Task: estimate the r2SCAN result for silicon-site aluminum (Al_Si) (next to 5 Hf, 3 Pd and 1 Si) in monoclinic Hf2PdSi2 in #12 (1/12 substitution).
Answer: substitution energy E_sub 0.58 eV

Q: What does r2SCAN+rVV10 give for palladium-site nickel (Ni_Pd) in monoclinic Ca2Pd2Cu in #12 (1/12 substitution)?
A: The substitution energy E_sub is 1.23 eV.

Q: What does PET-MAD-S 1.6 (machine-learned potential) give for Y substituting for Mg (4-fold site) in Mg2SiO4 in Cmc21 (1 in 12)?
A: The substitution energy E_sub is -0.16 eV.

Q: What does PET-OMat-S (machine-learned potential) give for phosphorus-site bismuth (Bi_P) in orthorhombic Nb5B2P in #69 (1/4 substitution)?
A: The substitution energy E_sub is 4.32 eV.

Q: What does PBEsol give for magnesium-site rhenium (Re_Mg) in wolframite-type MgWO4 in #13 (1/4 substitution)?
A: The substitution energy E_sub is 6.27 eV.

Q: What does HSE06 give for nickel-site iron (Fe_Ni) (next to 8 Al and 6 Ni) in tetragonal RuNi3Al4 in #123 (1/12 substitution)?
A: The substitution energy E_sub is 1.12 eV.

Task: estimate the r2SCAN result for bismuth-site tin (Sn_Bi) (12-fold site) in tetragonal Ba5Bi2O2 in #123 (1/8 substitution) (remark: doubtful).
Answer: substitution energy E_sub 1.56 eV

Q: What does SOGGA give for rhodium-site nickel (Ni_Rh) (next to 8 Rh and 4 Ru) in tetragonal Ru4Rh5 in #139 (1/15 substitution) (remark: doubtful: it includes the strain energy of another functional's geometry)?
A: The substitution energy E_sub is 0.30 eV.

Task: estimate the optB88-vdW result for Zn substituting for Cu in Cu2CdSnSe2Te2 in Fmm2 (1 in 8) (remark: doubtful: it includes the strain energy of another functional's geometry).
Answer: substitution energy E_sub -0.47 eV

Task: estimate the HSE06+D3(BJ) result for germanium-site ruthenium (Ru_Ge) in tetragonal GeS2 in #137 (1/8 substitution) (remark: doubtful: it includes the strain energy of another functional's geometry).
Answer: substitution energy E_sub 1.77 eV

Q: What does PBEsol give for mercury-site manganese (Mn_Hg) in tiemannite (HgSe) (1/16 substitution)?
A: The substitution energy E_sub is -0.07 eV.

Q: What does HSE06 give for carbon-site nitrogen (N_C) in trigonal HfZrC in #156 (1/9 substitution)?
A: The substitution energy E_sub is -1.76 eV.

Q: What does r2SCAN+rVV10 give for Fe substituting for Co (next to 2 Co, 4 Cr and 6 Hf) in HfCrCo in Amm2 (1 in 12) (remark: doubtful: it includes the strain energy of another functional's geometry)?
A: The substitution energy E_sub is 0.39 eV.

Task: estimate the HSE06 result for carbon-site oxygen (O_C) in tetragonal TiNb4C4 in #87 (1/16 substitution).
Answer: substitution energy E_sub -1.68 eV

Q: What does rev-vdW-DF2 give for Cd substituting for Ga in ZrAuGa2 in P4/mmm (1 in 16) (remark: doubtful: it includes the strain energy of another functional's geometry)?
A: The substitution energy E_sub is 0.58 eV.

Task: estimate the r2SCAN+SOC result for Zn substituting for In in V4InC2Sb in P-6m2 (1 in 4) (remark: doubtful: it includes the strain energy of another functional's geometry).
Answer: substitution energy E_sub 0.23 eV